Simulation summary

norsethite BaMg(CO3)2 (R-3c) was studied in r2SCAN+U, scaled to measurement, where its photoluminescence (PL) emission energy of divalent manganese from r2SCAN with a Hubbard U correction equals 1.90 eV.
Within r2SCAN+U, scaled to measurement, SrZnO2 (Pnma) (ion: Mn2+) is found to have a photoluminescence (PL) emission energy of divalent manganese from r2SCAN with a Hubbard U correction of 2.20 eV.
carlfriesite (CaTe3O8) was studied in r2SCAN+U, scaled to measurement, where its photoluminescence (PL) emission energy of divalent manganese from r2SCAN with a Hubbard U correction equals 2.17 eV.
Ba2MgC6O6N6 (R-3) was studied in r2SCAN+U, scaled to measurement, where its photoluminescence (PL) emission energy of divalent manganese from r2SCAN with a Hubbard U correction equals 1.98 eV.
Within r2SCAN+U, scaled to measurement, CaSeO4·2H2O (C2/c) is found to have a photoluminescence (PL) emission energy of divalent manganese from r2SCAN with a Hubbard U correction of 1.96 eV.
Within r2SCAN+U, scaled to measurement, LiZn2GaO4 (Pmn21) is found to have a photoluminescence (PL) emission energy of divalent manganese from r2SCAN with a Hubbard U correction of 2.38 eV.
Sr2ZnGe2O7 (P-421m) was studied in r2SCAN+U, scaled to measurement, where its photoluminescence (PL) emission energy of divalent manganese from r2SCAN with a Hubbard U correction equals 2.42 eV.
Within r2SCAN+U, scaled to measurement, CdZnSiS4 (I-4) (ion: Mn2+) is found to have a photoluminescence (PL) emission energy of divalent manganese from r2SCAN with a Hubbard U correction of 2.09 eV.
Within r2SCAN+U, scaled to measurement, MgAlBO4 (Pnma) is found to have a photoluminescence (PL) emission energy of divalent manganese from r2SCAN with a Hubbard U correction of 1.83 eV.
Within r2SCAN+U, scaled to measurement, LiCdPO4 (Pnma) is found to have a photoluminescence (PL) emission energy of divalent manganese from r2SCAN with a Hubbard U correction of 2.08 eV.
Within r2SCAN+U, scaled to measurement, LiZnVO4 (Cmcm) is found to have a photoluminescence (PL) emission energy of divalent manganese from r2SCAN with a Hubbard U correction of 1.85 eV.
portlandite Ca(OH)2 was studied in r2SCAN+U, scaled to measurement, where its photoluminescence (PL) emission energy of divalent manganese from r2SCAN with a Hubbard U correction equals 1.69 eV.